DFT results

Within r²SCAN, Mg5Cu6Zn (space group Immm, no. 71) is found to have an ε″ (interband, 0.5 eV) of 108, an ε″ (interband, 0.75 eV) of 34, an ε″ (interband, 1 eV) of 17, an ε″ (interband, 1.25 eV) of 11, an ε″ (interband, 1.5 eV) of 11 and an ε″ (interband, 2 eV) of 21.
Within r²SCAN, Sc2CoIn (space group P4/mmm, no. 123) is found to have an average volume per atom of 19.1 Å³ per atom.
Within r²SCAN, HfIrPtZn (space group I-4m2, no. 119) is found to have an abs(C_Q) for Zn of 2.09 MHz and a frequency of the uppermost Zn NQR line of 0.628 MHz.
Within r²SCAN+rVV10, Dy(NO3)3 (space group P21/c, no. 14) is found to have a hole effective mass along [001] of 8.1 mₑ, a hole effective mass along [010] of 12 mₑ and a hole effective mass along a* of 35 mₑ.
Within r²SCAN, Li2CdGeS4 (space group Pmn21) is found to have a conduction-band effective mass along a of 0.22 mₑ, an effective electron mass in the b direction of 0.38 mₑ and a m_e*[001] of 0.39 mₑ.
Ag2Se2O7 (space group P-1, no. 2) was studied in r²SCAN shifted to the HSE06 gap, where its calculated offset of the absorption onset above the band gap equals 0.58 eV, its lowest photon energy with direct absorption coefficient α_dir ≥ 10 μm⁻¹ equals 4.27 eV, its 589 nm absorption coefficient due to k-conserving transitions equals 0.00 per μm and its photovoltaic efficiency limit of a 0.5 μm film from direct optical transitions equals 3.0 %.
Within r²SCAN+rVV10, RbLuMnS3 (space group Cmcm, no. 63) is found to have a V_zz(Rb) of 2.88 ×10²¹ V/m², a rubidium electric field gradient (EFG) asymmetry parameter of 0.17, an abs(C_Q) for Rb of 9.31 MHz, a frequency of the uppermost Rb NQR line of 4.68 MHz, a V_zz(Lu) of 9.70 ×10²¹ V/m² and a lutetium electric field gradient (EFG) asymmetry parameter of 0.50.
Fe3Al4 (space group I4/mmm, no. 139) was studied in r²SCAN, where its reflectivity for light of wavelength 450 nm equals 51 %, its reflectivity for light of wavelength 550 nm equals 49 %, its reflectivity for light of wavelength 633 nm equals 51 % and its reflectivity for light of wavelength 650 nm equals 51 %.
CaCuAl3 (space group Pnma, no. 62) was studied in r²SCAN, where its volume-normalized absorption cross section of a small nanosphere in water (400–700 nm) equals 9.9 μm²/μm³ and its volume-normalized absorption cross section of a small nanosphere in water (700–1350 nm) equals 4.4 μm²/μm³.
Within r²SCAN, V8Ni (space group I4/mmm) is found to have a shear modulus G of 58.2 GPa, an E-modulus of 159 GPa, a negative ratio of transverse to axial strain of 0.37, a ρ of 6.68 g/cm^3, an inverse volume compressibility of 200 GPa and a Ranganathan–Ostoja-Starzewski anisotropy index of 0.32.
Within GW (G0W0@r²SCAN), SnP2Se3S3 (space group R3, no. 146) is found to have a calculated bandgap of 1.72 eV.
Tl2CaSnO6 (space group R3, no. 146) was studied in r²SCAN, where its n(Sn 5p) per atom summed over filled states equals 0.9, its tin 5p band centre (filled states only, valence band top at zero) equals -3.12 eV, its n(O 2p) per atom summed over filled states equals 5.0 and its oxygen 2p band centre (filled states only, valence band top at zero) equals -1.68 eV.
Y4Mg3Cu (space group P4/mmm, no. 123) was studied in r²SCAN, where its reflectivity for light of wavelength 450 nm equals 49 %, its reflectivity for light of wavelength 550 nm equals 51 %, its reflectivity for light of wavelength 633 nm equals 53 % and its reflectivity for light of wavelength 650 nm equals 53 %.
B1 ThSb was studied in r²SCAN+rVV10, where its ε″ (interband, 3 eV) equals 13 and its ε″ (interband, 5 eV) equals 6.6.
TiNb2Ga (space group P4/mmm) was studied in r²SCAN, where its V_zz(Ti) equals -5.15 ×10²¹ V/m², its titanium electric field gradient (EFG) asymmetry parameter equals 0.00, its abs(C_Q) for Ti equals 30.8 MHz, its frequency of the uppermost Ti NQR line equals 6.59 MHz, its V_zz(Nb) equals -4.00 ×10²¹ V/m² and its niobium electric field gradient (EFG) asymmetry parameter equals 0.70.
Within r²SCAN, NbAlB4 (space group Immm, no. 71) is found to have a shear modulus G of 178 GPa, an E-modulus of 428 GPa, a negative ratio of transverse to axial strain of 0.20, a ρ of 5.06 g/cm^3, an inverse volume compressibility of 235 GPa and a Ranganathan–Ostoja-Starzewski anisotropy index of 0.35.